Simulation summary

Au3V(101) [P4/nmm] (film 9.1 angstroms in thickness) was studied in HSE06 (remark: doubtful: it includes the strain energy of another functional's geometry), where its surface formation energy equals 1.11 J m-2. Within HSE06, MoTi2(001) [I4/mmm] (film 18.9 angstroms in thickness) (remark: doubtful: it includes the strain energy of another functional's geometry) is found to have a surface formation energy of 1.49 J m-2. CaY3(10-11) [P63/mmc] (film 8.5 angstroms in thickness) was studied in LDA (remark: doubtful: it includes the strain energy of another functional's geometry), where its surface formation energy equals 1.14 J m-2. Within PBEsol, the (100) face of vanadium dioxide (VO2) [P-1] (film 9.2 angstroms in thickness) is found to have a surface formation energy of 0.50 J m-2. Within PET-OMat-S (machine-learned potential), AgBr4Cs5(110) [I4/mmm] (film 3.6 angstroms in thickness) is found to have a surface formation energy of 0.09 J m-2. Within r2SCAN+D3(BJ), OSn2Ti6(111) [Fm-3m] (film 9.5 angstroms in thickness) is found to have a surface formation energy of 2.07 J m-2. NdP5(001) [P21/m] (film 5.2 angstroms in thickness) was studied in PBEsol+SOC (remark: doubtful: the result may owe much to the strain of another method's geometry), where its surface formation energy equals 0.85 J m-2. Within PET-OMat-S (machine-learned potential), the (11-20) surface of Hf2Ni3CuAl2 [P3m1] (10.2 Å film) is found to have a surface formation energy of 1.96 J m-2. Within HSE06, ordered ZrIn0.5Al0.5(100) [I4/mmm] (film 6.5 angstroms in thickness) (remark: doubtful: it includes the strain energy of another functional's geometry) is found to have a surface formation energy of 1.52 J m-2. In3Ru(100) [P42/mnm] (film 10.5 angstroms in thickness) was studied in PBEsol, where its surface formation energy equals 1.55 J m-2. Within WC, AgBrO2Sr2(11-20) [R-3m] (film 6.0 angstroms in thickness) is found to have a surface formation energy of 0.73 J m-2. ordered TiIn0.5Ga0.5(110) [P4/mmm] (film 8.1 angstroms in thickness) was studied in PBEsol, where its surface formation energy equals 1.54 J m-2. Co2Cu3Ti3(10-10) [P-62m] (film 11.2 angstroms in thickness) was studied in r2SCAN+rVV10, where its surface formation energy equals 2.97 J m-2. Bi2S2Se(010) [Immm] (film 11.1 angstroms in thickness) was studied in PBEsol, where its surface formation energy equals 0.19 J m-2. CsTe2Ti(001) [C2/c] (film 11.8 angstroms in thickness) was studied in PBEsol, where its surface formation energy equals 0.53 J m-2. Within r2SCAN+SOC, Ir5V(010) [Cmmm] (film 11.4 angstroms in thickness) (remark: doubtful: it includes the strain energy of another functional's geometry) is found to have a surface formation energy of 2.84 J m-2.